First-principles data

| Crystal | Symmetry | Case | Theory | Result | experiment |
|---|---|---|---|---|---|
| PtPbBiO6 | P312 | +2.4% biaxial strain in the (0001) plane | PBEsol | volume per atom 14.1 A^3/atom | - |
| Ag2HgGeS4 | I-42m | biaxially strained by -3% in the (001) plane | PBEsol | calculated energy band gap 0.20 eV | - |
| SiO2 | P21/c | -1.6% biaxial strain in the (001) plane | r2SCAN | lowest ω_opt(Γ) (< 0 if imaginary) 27.15 cm⁻¹; average high-frequency dielectric constant 2.222; polarization-averaged long-wavelength refractive index 1.490 | unstrained SiO2 (amorphous): electronic permittivity 2.15 (high-frequency dielectric constant); unstrained SiO2 (quartz, P3121): refractive index 1.544 (at 589 nm, birefringent) |
| BaB2ZrS3O3 | P1 | - | r2SCAN | calculated energy band gap 2.66 eV | - |